MgZr4N5 [I4/m] by r2SCAN → specific surface energy of the easiest face in its most favourable termination 1.55 J/m2, work function ϕ of the energetically favoured termination of the easiest-to-form crystal face 2.06 eV
Sr₃Ni₂Ga₃ [C2/m, #12] by r2SCAN → specific surface energy of the easiest face in its most favourable termination 0.38 J/m2